{"compound": "TlSrMoF6", "space_group": "P-31c", "method": "hybrid DFT (HSE06)", "theoretical VBM–CBM gap [eV]": 3.99}
{"compound": "C13H10Cl2N2O", "space_group": "P-1", "method": "r²SCAN+rVV10", "ΔE(VB1–VB2) [eV]": 0.00}
{"compound": "perovskite KUO3", "method": "r²SCAN+U", "average net Bader charge per K atom [e]": 0.85, "average net Bader charge per U atom [e]": 2.84, "average net Bader charge per O atom [e]": -1.23}
{"compound": "Ti2PdAu2", "space_group": "Cmcm", "method": "DFT (r2SCAN)", "incompressibility [GPa]": 158}
{"compound": "Ta4MoIr5", "space_group": "P4/mmm", "method": "DFT (r2SCAN)", "formation enthalpy [eV per atom]": -0.57}
{"compound": "ZnV3(P2O7)2", "space_group": "P2_1/c", "method": "r²SCAN+U", "P–O nearest-neighbor distance [Å]": 1.49, "V–O nearest-neighbor distance [Å]": 2.09, "Zn–O nearest-neighbor distance [Å]": 2.12}
{"compound": "BaSr2Re2O9", "space_group": "R-3m", "method": "DFT (r2SCAN)", "bare plasma frequency ωpl [eV]": 1.57, "rms Fermi velocity ⟨v_F²⟩^(1/2) [×10⁵ m/s]": 1.92, "ρ0λ product [×10⁻¹⁶ Ω m²]": 40.6, "minimum plasma frequency [eV]": 1.04, "max. plasma freq. [eV]": 1.77, "ρλ product along the best axis [×10⁻¹⁶ Ω m²]": 32.5}
{"compound": "KBa2RhH8", "space_group": "P-3m1", "method": "DFT (r2SCAN)", "per-atom electron population of the occupied K(3p) states": 6.0, "centre of gravity of the occupied K 3p states with respect to the top of the valence band [eV]": -14.59, "per-atom electron population of the occupied Ba(5p) states": 6.0, "centre of gravity of the occupied Ba 5p states with respect to the top of the valence band [eV]": -12.78, "per-atom electron population of the occupied Rh(4d) states": 8.3, "centre of gravity of the occupied Rh 4d states with respect to the top of the valence band [eV]": -2.71}
{"compound": "La2Mn3Sb3O14", "space_group": "C2/m", "method": "r²SCAN+U", "net magnetization [μB per atom]": 0.18}
{"compound": "La2Pd5Al3", "space_group": "Ibam", "method": "DFT (r2SCAN)", "DOS at EF [per eV per atom]": 0.53}
{"compound": "La2PdAl7", "space_group": "P-4m2", "method": "DFT (r2SCAN)", "DOS at EF [per eV per atom]": 0.32}
{"compound": "NaYGeO4", "space_group": "Pnma", "method": "DFT (r2SCAN)", "avg. Bader vol. (Na) [Å³]": 8.3, "avg. Bader vol. (Y) [Å³]": 12.9, "avg. Bader vol. (Ge) [Å³]": 8.0, "avg. Bader vol. (O) [Å³]": 16.9}
{"compound": "Y3MgPt12", "space_group": "P4/mmm", "method": "DFT (r2SCAN)", "modulus of rigidity (G) [GPa]": 74.6, "modulus of elasticity in tension [GPa]": 198, "Poisson's ratio ν": 0.33, "density ρ [g/cc]": 16.4, "bulk modulus [GPa]": 190, "universal elastic anisotropy index": 0.26}
{"compound": "Cs3CaGe2Br9", "space_group": "P-3m1", "method": "r²SCAN+rVV10", "effective mass of holes in the a–b plane [m₀]": 0.69, "hole effective mass along the c axis [m₀]": 0.46}
{"compound": "Rb2RaBr4", "space_group": "I-42d", "method": "r²SCAN+rVV10", "E above hull [meV per atom]": 0.0, "E_coh per atom [eV per atom]": 3.54, "density ρ [g/cc]": 4.69, "formation energy per atom including spin-orbit coupling [eV per atom]": -2.212}
{"compound": "Bi3SbS6", "space_group": "Cmc21", "method": "r²SCAN + spin-orbit coupling", "magnitude of the valence-band spin splitting [meV]": 11, "valence-band spin-splitting coefficient α [eV Å]": 0.22, "conduction-band spin splitting [meV]": 54, "spin-splitting parameter α of the conduction band [eV Å]": 0.74}